We ran DD-r²SCAN on Mg on C's site next to S on C's site in C [Fd-3m] (in its lowest form at each charge) and found that its minimum principal component of the elastic dipole tensor for q = 0 (positive = expansive) is 23.6 eV, its second-largest principal component of the elastic dipole tensor for charge state 0 (positive if the defect expands the lattice) is 59.3 eV and its maximum eigenvalue of the elastic dipole tensor P_ij for q = 0 (positive = expansive) is 59.3 eV.